DFT results

[DD-PBE0 on HSE06 geometries] anatase TiO2 (space group I41/amd), Ni on Ti's site, charge -2, spin 1, about D2d symmetry, nucleus: Ti with 6 O at 1.83 to 2.00 Å, 3.74 Å from the atom with the most spin, mean of 4 alike (remark: hardly checked against measurements for such a metal): ⁴⁷Ti isotropic hyperfine coupling constant = -0.34 MHz, ⁴⁷Ti anisotropic hyperfine coupling b (A∥ = a + 2b) = -0.21 MHz